Crystal, Symmetry, Theory, Remark, Result
YNi6Zn6, Immm, revTPSS, -, volume 12.9 Å³/atom
Er3ScS6, P21/m, HSE, 4f moments left out, magnetic moment 0.00 μB/atom